HSE06 hybrid DFT gives B_P in GaAl3P4 (space group P-43m, No. 215) (atomically ordered alloy) a nearest-neighbour distance d_NN of B (neighbour: Ga), charge 0 of 2.13 angstrom, a B displacement from the ideal lattice site, charge state 0 of 0.07 angstrom, a nearest-neighbour distance d_NN of B (neighbour: Ga), charge -1 of 2.08 angstrom, a B displacement from the ideal lattice site, charge state -1 of 0.09 angstrom, a nearest-neighbour distance d_NN of B (neighbour: Ga), charge -2 of 2.05 angstrom and a B displacement from the ideal lattice site, charge state -2 of 0.01 angstrom.